Within DFT-LDA, PbHgSSe (space group R3m) is found to have a ρ of 7.124 g/cm3, an average nearest-neighbor distance of 2.644 Å, an a-axis lattice constant of 4.176 Å, a unit-cell edge length c of 24.02 Å and a mean distance d_avg of the 4 nearest atoms from the Pb site of 2.900 Å.
Within DFT (PBEsol), Ce2LaO3 (space group P-3m1) is found to have a bulk modulus B0 of 155 GPa.
An atomically thin sheet of cadmium(II) iodide (+0.8% equibiaxial in-plane strain) was studied in MS2, where its total energy per atom referenced to zero strain equals 0.653 meV per atom and its mean in-plane 2D stress (positive = tensile) equals 0.282 N/m.
tetragonal lead titanium oxide (space group P4mm) (-1.2% equibiaxial strain in (100)) was studied in PW91, where its calculated minimum direct band gap equals 2.778 eV.
Within DFT (PBE), ordered GaP0.75Sb0.25 (space group Amm2) (uniaxial strain ε = +0.5% along [100]) is found to have a maximum distance from P to its first-shell neighbors of 2.479 Å and an average lateral strain of -0.106 %.
Within DFT-LDA, ordered GeS0.25Se0.25Te0.5 (space group C2/m) (at a pressure of 3 GPa) is found to have a cell volume per atom of 22 A^3/atom.
β-gallium(II) selenide (+0.8% equibiaxial strain in (0001)) was studied in r2SCAN+D3(BJ), where its total energy per atom referenced to zero strain equals 1.015 meV per atom and its mean biaxial stress (tension positive) equals 0.984 GPa.
Within DFT (PBEsol), HfNiSi2 (space group Pmm2) is found to have a cell volume per atom of 14 A^3/atom.
Within vdW-DF2, WVS2Se2 (space group P3m1) (remark: doubtful: it includes the strain energy of another functional's geometry) is found to have a formation energy per atom of -0.6 eV/atom.
Within DFT-LDA, an atomically thin sheet of ordered Hf0.5Zr0.5SnSe4 (uniaxially strained by +2.4% along a shortest lattice vector) is found to have a total energy per atom referenced to zero strain of 3.581 meV per atom and a 2D uniaxial stress σ (positive in tension) of 1.228 N/m.
Within r2SCAN meta-GGA, AlGaO3 (space group Cm) is found to have a cell volume per atom of 10 A^3/atom.
Within r2SCAN meta-GGA, AlB2-type yttrium diboride (+2.4% equibiaxial strain in (0001)) (remark: without LO-TO splitting) is found to have a highest-frequency Γ mode without LO–TO splitting of 602 1/cm.
Ba2O9SrTi3 (space group Cm) (+0.5% equibiaxial strain in (001)) was studied in rigid-ion Morse (force field) (remark: doubtful), where its total energy per atom referenced to zero strain equals 0.735 meV per atom and its mean biaxial stress (tension positive) equals 1.864 GPa.
C3V4Zn (space group P63/mmc) was studied in MACE-MPA-0 (machine-learned potential), where its cell volume per atom equals 11 A^3/atom.
ordered GaTe0.5Se0.5 (space group R3m) (-1.5% equibiaxial strain in (0001)) was studied in r2SCAN+rVV10, where its cell volume per atom equals 27 A^3/atom.
Within PW91, CNNb2 (space group C2/m) is found to have a mean density of states in a window of roughly ±0.2 eV centred on EF of 0.357 states/eV per atom.